Simulation summary

[r2SCAN+rVV10] one Cu atom on a perfect, vacancy-free 1T-ZrS2 ML sheet (freestanding), at the top of the penetration barrier (remark: the spin state depends on the k-mesh): Hirshfeld spin population of Cu, N↑ − N↓ = 0.01 Bohr magnetons, spin moment of the whole cell (N↑ − N↓) = 1 Bohr magnetons
[r2SCAN on r2SCAN+rVV10 geometries] bare (110) face of RuAl, Co atom (in C2CoNO3; bonded to 2 C and N, and to 2 Al of the surface) of reacted Co(CO)3(NO) (split into C2CoNO3 (on Al and Ru) and CO (on Ru)), adsorbate coverage of 1.00 per nm² (remark: other products may be lower): Bader atomic charge q(Co) in the electronic ground state = 0.09 e, Bader atomic charge q(Co) in the core-hole final state, hole charge counted = 0.08 e, adsorbate Bader electron gain in the core-hole state (overstates charge transfer) = 0.85
[HSE06 + one-dimensional multiphonon theory] diamond cubic Si (Fd-3m), Ge on Si's site next to a vacancy of Si, net spin 1 μB at charge +1 and 0 μB at charge 0 (remark: the spin is unsure; a lower electronic state was found; from an extrapolated curve; other routes probably dominate; such values missed their lab check badly, and real capture can be far faster): direct nonradiative multiphonon electron capture cross section at T = 300 K, initial charge state +1 = 8.1e-18 cm², direct nonradiative multiphonon electron capture cross section at T = 150 K, initial charge state +1 = 4.1e-20 cm², direct nonradiative multiphonon electron capture cross section at T = 450 K, initial charge state +1 = 8.6e-17 cm², electron capture coefficient Cn at 300 K by direct multiphonon capture, initial charge state +1 = 1.7e-10 cm³/s, activation energy of the electron capture cross-section near 300 K, charge state +1 = 0.17 eV
[RPBE//rev-vdW-DF2] dissociation of adsorbed CO into adsorbed C and O atoms on Ru(0001) with 9.8 preadsorbed CO per nm², A = 1.02 nm²: ETS − EIS, with the adsorbed reactant as initial state = 2.75 eV, reverse Ea relative to isolated adsorbed products = 1.93 eV, apparent activation barrier, referenced to the gas-phase reactant = 1.81 eV, difference in gas-referenced transition-state energy between the covered and clean surfaces (covered − clean) = 1.04 eV
[CCSD(T)//ωB97X-D3(BJ)] H⁻ + SnF⁺ ion-pair channel of gas-phase SnHF under electron impact (remark: not checked against measurements): thermodynamic threshold (T = 0 K) = 9.08 eV
[B2GP-PLYP-D3(BJ)//ωB97X-D3(BJ)] dissociative ionization of gas-phase LuH2 by electron impact to give LuH⁺ + H + 2e⁻ (remark: not checked against measurements): thermodynamic threshold (T = 0 K) = 8.76 eV
[harmonic transition-state theory on r2SCAN+rVV10//rev-vdW-DF2] reaction NH* → H* + N* on N/Ti-terminated TiN(100) (remark: the same calculation in rev-vdW-DF2 missed its lab check on barriers): 200 °C forward rate constant, log10(k/s⁻¹) = -13.3, 300 °C forward rate constant, log10(k/s⁻¹) = -8.8, 400 °C forward rate constant, log10(k/s⁻¹) = -5.7, log10 of the reverse rate constant in s⁻¹ at 300 °C, per site at unit coverages = 4.2
[r2SCAN+rVV10] polar Pca2₁ phase of ZrO2 with 3.12 cat.% Ca and compensating vacancies on 1.56% of O sites, (001) thin film, in-plane biaxial strain 0%, one Zr31CaO63 quasirandom supercell, homogeneous ferroelectric switching along the Pbcm path in which O²⁻ penetrates the cation planes: average displacement of the anions with respect to the cations = 0.704 Å, Z* of an anion averaged over its travel = -2.00 e